Computed values

Compound & System & Functional & Remark & ICOHP(F-Ti), mean for added F bonded to 2 Ti [eV] & Mean F-Ti bond order (ICOBI) for added F bonded to 2 Ti \\
\hline
initially clean anatase TiO$_{2}$(101) after substitution of 1.7 O atoms per nm², each by 2 F & 1.16 nm² cell & r2SCAN+rVV10 & from a provisional projection & -3.23 & 0.39 \\